Computed values

Within GGA-PBEsol, SrAlGaSe4 in Ama2 is found to have a Debye temperature (elastic) of 237.3 K.
MgCdPd3Si in R3m was studied in GGA-PBEsol, where its theoretical band gap Eg equals 0.00 eV.
Within r²SCAN, Mg3CdS4 in P-43m is found to have a static dielectric constant of 6.8.
Mg4Hg2Se4TeS in Cm was studied in GGA-PBEsol (remark: doubtful), where its directional harmonic mean hole mass ⟨1/mh*⟩⁻¹ equals 0.247 m_0.